DFT results

wurtzite GaN [P63mc], Sr on Ga's site, charge +1, spin 1, about Cs symmetry, nucleus: Ga with 4 N at 1.92 to 1.96 Å, 1.96 Å from the atom with the most spin, mean of 2 alike; HSE06 (remark: the isotropic part lacks core polarization); ⁶⁹Ga isotropic hyperfine coupling: -46.7 MHz; ⁶⁹Ga anisotropic hyperfine parameter b (A∥ = a + 2b): 0.68 MHz